1. amorphous HfF4 (a-HfF4), reaction Hf* + 4 F* + 4 HI(g) → Hf vacancy + HfI4(g) + 4 HF(g) at a top Hf atom (originally bonded to 6 F), surface area of 1.39 nm² per cell: HSE06-D3(BJ)//r²SCAN+rVV10 (remark: r2SCAN+rVV10 missed its lab check on which materials etch; one site of one small amorphous model) ΔE_rxn per atom removed (overall reaction) 3.55 eV
2. fluorinated (111) surface of cubic bixbyite In2O3, 3.4 F atoms/nm², reaction In* + 3 F* + CH4(g) → In vacancy + InF2(CH3)(g) + HF(g) at a top In atom (originally bonded to 3 O and 3 F), surface area of 1.78 nm² per cell: rev-vdW-DF2//r²SCAN+rVV10 (remark: r2SCAN+rVV10 missed its lab check on which materials etch) ΔE_rxn per atom removed (overall reaction) 5.87 eV
3. bare hexagonal La2O3(0001), reaction La* + 3 Hhfac(g) → La vacancy holding 3 H + La(hfac)3(g) at a top La atom (originally bonded to 6 O), 1.20 nm² cell: HSE06-D3(BJ)//r²SCAN+rVV10 (remark: r2SCAN+rVV10 missed its lab check on which materials etch) ΔE_rxn per atom removed (overall reaction) -2.24 eV
4. bulk PdCl2 (space group Pnnm), etch reaction PdCl2(s) + Hacac(g) → PdCl(acac)(g) + HCl(g): r²SCAN+rVV10 ΔE_rxn per atom removed (overall reaction) 2.40 eV
5. amorphous-phase HfO2, θ(F) = 6.7 nm⁻², reaction Hf* + 4 F* + 3 SiH4(g) → Hf vacancy + HfH3F(g) + 3 SiH3F(g) at a top Hf atom (originally bonded to 5 F and 1 O), surface area of 1.19 nm² per cell: HSE06-D3(BJ)//r²SCAN+rVV10 (remark: r2SCAN+rVV10 missed its lab check on which materials etch; one patch of a glass that a learned potential made; the surface is metastable, as it has a lower form) ΔE_rxn per atom removed (overall reaction) 7.37 eV
6. CoCl2(10-14) with an extra CoCl2 formula unit, reaction Co* + 2 Cl* + pyridine(g) → CoCl2(py)(g) (py = pyridine) at the added Co atom (originally bonded to 4 Cl), surface area of 1.49 nm² per cell: r²SCAN+rVV10 (remark: not checked against measurements) ΔE_rxn per atom removed (overall reaction) -0.01 eV
7. LaF3(0001) surface, reaction La* + 3 F* + 2 Sn(acac)2(g) → La vacancy + LaF(acac)2(g) + 2 SnF(acac)(g) at a top La atom (originally bonded to 9 F), surface area of 1.33 nm² per cell: r²SCAN+rVV10 (remark: this method missed its lab check on which materials etch) ΔE_rxn per atom removed (overall reaction) 5.23 eV
8. amorphous-phase Al2O3, θ(F) = 7.2 nm⁻², reaction Al* + 3 F* + TMEDA(g) → Al vacancy + AlF3(TMEDA)(g) (TMEDA = tetramethylethylenediamine) at a top Al atom (originally bonded to 2 O and 2 F), surface area of 1.11 nm² per cell: r²SCAN+rVV10 (remark: not checked against measurements; one patch of a glass that a learned potential made; the surface is metastable, as it has a lower form) ΔE_rxn per atom removed (overall reaction) 1.02 eV
9. solid LiF (space group Fm-3m), etch reaction LiF(s) + 2 pyridine(g) → LiF(py)2(g) (py = pyridine): ωB97M-V//r²SCAN+rVV10 (remark: only r2SCAN+rVV10 has a lab check's verdict) ΔE_rxn per atom removed (overall reaction) 1.19 eV
10. fluorinated β-Ga2O3(010), with 11.6 F per nm², reaction Ga* + 3 F* + 2 SiCl4(g) → Ga vacancy + GaFCl2(g) + 2 SiFCl3(g) at a top Ga atom (originally bonded to 3 F and 2 O), 1.37 nm² cell: RPBE//r²SCAN+rVV10 (remark: r2SCAN+rVV10 missed its lab check on which materials etch; the surface is metastable, as it has a lower form) ΔE_rxn per atom removed (overall reaction) 0.53 eV
11. F-terminated m-ZrO2(-111) (18.0 F nm⁻²), reaction Zr* + 4 F* + 4 HCl(g) → Zr vacancy + ZrCl4(g) + 4 HF(g) at a top Zr atom (originally bonded to already come out onto the surface, 6.4 Å from its site, and has 6 F), on a reconstructed surface, cell area 1.33 nm²: RPBE//r²SCAN+rVV10 (remark: r2SCAN+rVV10 missed its lab check on which materials etch; the surface has many rebuilt forms, and lower ones may exist; the surface is metastable, as it has a lower form) ΔE_rxn per atom removed (overall reaction) 1.87 eV
12. NiCl2(10-14) surface, reaction Ni* + 2 Cl* + 2 HBr(g) → Ni vacancy + NiBr2(g) + 2 HCl(g) at a top Ni atom (originally bonded to 5 Cl), surface area of 1.44 nm² per cell: HSE06-D3(BJ)//r²SCAN+rVV10 (remark: r2SCAN+rVV10 missed its lab check on which materials etch) ΔE_rxn per atom removed (overall reaction) 2.98 eV
13. bulk CuCl2 (space group C2/m), etch reaction CuCl2(s) + 2 CH4(g) → Cu(CH3)2(g) + 2 HCl(g): RPBE//r²SCAN+rVV10 (remark: only r2SCAN+rVV10 has a lab check's verdict) ΔE_rxn per atom removed (overall reaction) 3.47 eV
14. MgCl2(10-14) surface, reaction Mg* + 2 Cl* + iPrOH(g) → Mg vacancy + MgCl(OiPr)(g) + HCl(g) at a top Mg atom (originally bonded to 5 Cl), surface area of 1.56 nm² per cell: ωB97M-V//r²SCAN+rVV10 (remark: r2SCAN+rVV10 missed its lab check on which materials etch) ΔE_rxn per atom removed (overall reaction) 4.23 eV
15. solid AlF3 (space group R-3c), etch reaction AlF3(s) + 2 HCl(g) → AlFCl2(g) + 2 HF(g): HSE06-D3(BJ)//r²SCAN+rVV10 (remark: only r2SCAN+rVV10 has a lab check's verdict) ΔE_rxn per atom removed (overall reaction) 3.45 eV
16. solid ScF3 (space group Pm-3m), etch reaction ScF3(s) + CO(g) → ScF3(CO)(g): ωB97M-V//r²SCAN+rVV10 (remark: only r2SCAN+rVV10 has a lab check's verdict) ΔE_rxn per atom removed (overall reaction) 3.22 eV
17. bare (110) surface of rutile SnO2, reaction Sn* + 4 HCOOH(g) → Sn vacancy holding 4 H + Sn(HCOO)4(g) at a top Sn atom (originally bonded to 5 O), surface area of 1.29 nm² per cell: r²SCAN+rVV10 (remark: this method missed its lab check on which materials etch; sensitive to the slab's thickness; the last uptake includes an O atom's return to its site) ΔE_rxn per atom removed (overall reaction) -2.19 eV
18. SrF2(111) surface, reaction Sr* + 2 F* + 2 Sn(acac)2(g) → Sr vacancy + Sr(acac)2(g) + 2 SnF(acac)(g) at a top Sr atom (originally bonded to 7 F), surface area of 1.29 nm² per cell: r²SCAN+rVV10 (remark: this method missed its lab check on which materials etch) ΔE_rxn per atom removed (overall reaction) 5.35 eV
19. Mo(110) (one adatom), reaction Mo* + CO(g) → Mo(CO)(g) at the added Mo atom (originally bonded to 4 Mo), surface area of 1.75 nm² per cell: rev-vdW-DF2//r²SCAN+rVV10 (remark: not checked against measurements) ΔE_rxn per atom removed (overall reaction) 4.74 eV
20. solid ZrF4 (space group C2/c), etch reaction ZrF4(s) + 4 CH3OH(g) → Zr(OCH3)4(g) + 4 HF(g): rev-vdW-DF2//r²SCAN+rVV10 (remark: only r2SCAN+rVV10 has a lab check's verdict) ΔE_rxn per atom removed (overall reaction) 3.70 eV
21. amorphous ZrF4 (a-ZrF4), reaction Zr* + 4 F* + Hhfac(g) → Zr vacancy + ZrF3(hfac)(g) + HF(g) at a top Zr atom (originally bonded to 6 F), surface area of 1.39 nm² per cell: RPBE//r²SCAN+rVV10 (remark: r2SCAN+rVV10 missed its lab check on which materials etch; one site of one small amorphous model) ΔE_rxn per atom removed (overall reaction) 1.57 eV
22. AgCl(100) surface, reaction Ag* + Cl* + Hacac(g) → Ag vacancy + Ag(acac)(g) + HCl(g) at a top Ag atom (originally bonded to 4 Cl), surface area of 1.81 nm² per cell: rev-vdW-DF2//r²SCAN+rVV10 (remark: r2SCAN+rVV10 missed its lab check on which materials etch; the whole slab distorted, so it may not be the real surface) ΔE_rxn per atom removed (overall reaction) 3.11 eV
23. LaCl3(10-10) surface, reaction La* + 3 Cl* + 2 CH4(g) → La vacancy + LaCl(CH3)2(g) + 2 HCl(g) at a top La atom (originally bonded to 8 Cl), surface area of 1.96 nm² per cell: ωB97M-V//r²SCAN+rVV10 (remark: r2SCAN+rVV10 missed its lab check on which materials etch) ΔE_rxn per atom removed (overall reaction) 10.97 eV
24. YF3(010) surface, reaction Y* + 3 F* + Si(CH3)3(OCH3)(g) → Y vacancy + YF2(OCH3)(g) + SiF(CH3)3(g) at a top Y atom (originally bonded to 8 F), surface area of 1.66 nm² per cell: rev-vdW-DF2//r²SCAN+rVV10 (remark: r2SCAN+rVV10 missed its lab check on which materials etch) ΔE_rxn per atom removed (overall reaction) 5.63 eV
25. adsorbate-free MgO(100), reaction Mg* + 2 Htfac(g) → Mg vacancy holding 2 H + Mg(tfac)2(g) (tfac = trifluoroacetylacetonate) at a top Mg atom (originally bonded to 5 O), surface area of 1.41 nm² per cell: rev-vdW-DF2//r²SCAN+rVV10 (remark: r2SCAN+rVV10 missed its lab check on which materials etch) ΔE_rxn per atom removed (overall reaction) -0.13 eV
26. solid Y2O3 (space group Ia-3), etch reaction 1/2 Y2O3(s) + 3 HCl(g) + CO(g) → YCl3(CO)(g) + 1.5 H2O(g): RPBE//r²SCAN+rVV10 (remark: only r2SCAN+rVV10 has a lab check's verdict) ΔE_rxn per atom removed (overall reaction) -0.25 eV
27. bare (110) surface of rutile TiO2, reaction Ti* + 4 CF3COOH(g) → Ti vacancy holding 4 H + Ti(CF3COO)4(g) at a top Ti atom (originally bonded to 5 O), surface area of 1.15 nm² per cell: ωB97M-V//r²SCAN+rVV10 (remark: r2SCAN+rVV10 missed its lab check on which materials etch; sensitive to the slab's thickness) ΔE_rxn per atom removed (overall reaction) -0.88 eV
28. ZnF2(110) with an extra ZnF2 formula unit, reaction Zn* + 2 F* + 2 CH4(g) → Zn(CH3)2(g) + 2 HF(g) at the added Zn atom (originally bonded to 5 F), surface area of 1.65 nm² per cell: ωB97M-V//r²SCAN+rVV10 (remark: r2SCAN+rVV10 missed its lab check on which materials etch) ΔE_rxn per atom removed (overall reaction) 4.10 eV
29. fivefold-coordinated site on GaF3(01-12), reaction Ga* + 3 F* + 3 CH3OH(g) → Ga vacancy + Ga(OCH3)3(g) + 3 HF(g) at a top Ga atom (originally bonded to 5 F), surface area of 2.01 nm² per cell: RPBE//r²SCAN+rVV10 (remark: r2SCAN+rVV10 missed its lab check on which materials etch) ΔE_rxn per atom removed (overall reaction) 3.26 eV
30. MgF2(110), reaction Mg* + 2 F* + HCl(g) → Mg vacancy + MgFCl(g) + HF(g) at a top Mg atom (originally bonded to 5 F), 1.58 nm² cell: r²SCAN+rVV10 (remark: this method missed its lab check on which materials etch) ΔE_rxn per atom removed (overall reaction) 6.00 eV
31. InF3(01-12) surface, reaction In* + 3 F* + 2 Zn(C2H5)2(g) → In vacancy + InF(C2H5)2(g) + 2 ZnF(C2H5)(g) at a top In atom (originally bonded to 6 F), surface area of 1.17 nm² per cell: RPBE//r²SCAN+rVV10 (remark: r2SCAN+rVV10 missed its lab check on which materials etch) ΔE_rxn per atom removed (overall reaction) 2.25 eV
32. bare NiO(100), reaction Ni* + 2 HCOOH(g) → Ni vacancy holding 2 H + Ni(HCOO)2(g) at a top Ni atom (originally bonded to 5 O), 1.38 nm² cell: ωB97M-V//r²SCAN+rVV10 (remark: r2SCAN+rVV10 missed its lab check on which materials etch; another spin state is close in energy) ΔE_rxn per atom removed (overall reaction) 1.16 eV